Crystal  Space group  Theory  Energy of formation [eV/atom]
Ag1 Cu2 P1 Se4  I4̄2m  r2SCAN  -0.2
Co1 Ni3  R3̄m  r2SCAN  0.0